Calculated properties

Task: estimate the r²SCAN+rVV10 result for C14H10N4 [P-1].
Answer: mean Bader charge on carbon atoms 0.13 e, mean Bader charge on hydrogen atoms 0.10 e and mean Bader charge on nitrogen atoms -0.71 e

Task: estimate the r²SCAN result for Mg2Pt5Sb [Pbam].
Answer: mean Bader charge on magnesium atoms 1.66 e, mean Bader charge on platinum atoms -0.80 e and mean Bader charge on antimony atoms 0.66 e

Q: What does r²SCAN give for La2Ag [I4/mmm]?
A: The mean Bader charge on lanthanum atoms is 0.72 e and the mean Bader charge on silver atoms is -1.42 e.

Q: What does r²SCAN+rVV10 give for K2RuCl6 [C2/m]?
A: The mean Bader charge on potassium atoms is 0.88 e, the mean Bader charge on ruthenium atoms is 1.42 e and the mean Bader charge on chlorine atoms is -0.53 e.

Task: estimate the r²SCAN+U result for CoPtO4 [P21/c].
Answer: mean Bader charge on cobalt atoms 1.63 e, mean Bader charge on platinum atoms 1.88 e and mean Bader charge on oxygen atoms -0.88 e

Q: What does r²SCAN give for Al4TiO8 [C2/m]?
A: The mean Bader charge on aluminum atoms is 2.58 e, the mean Bader charge on titanium atoms is 2.39 e and the mean Bader charge on oxygen atoms is -1.59 e.

Task: estimate the r²SCAN result for MgAl2Si2 [P-3m1].
Answer: mean Bader charge on magnesium atoms 1.62 e, mean Bader charge on aluminum atoms 1.89 e and mean Bader charge on silicon atoms -2.70 e

Q: What does r²SCAN give for Sc5HfIn4 [P4/mmm]?
A: The mean Bader charge on scandium atoms is 1.24 e, the mean Bader charge on hafnium atoms is -1.21 e and the mean Bader charge on indium atoms is -1.25 e.